First-principles data

crystal  symmetry  theory  volume [Å³ per atom]
As$_2$Ta  P6$_4$22  PBEsol  16.4
Ag$_3$MoRu$_3$W  Amm2  r2SCAN  15.4